Calculated properties

Calculations on S adsorbed on clean Rh(111), coverage 12.1 nm⁻² (0.75 nm² cell) with r2SCAN+rVV10 (remark: a rebuilt layer, which a real surface needn't reach; from a provisional projection; r2SCAN+rVV10's magnetism here may be an artefact) yield a ⟨ICOHP⟩ of S–Rh bonds, added S bound to 3 Rh of -3.30 eV and a mean ICOBI per S–Rh bond, added S with 3 Rh neighbors of 0.54.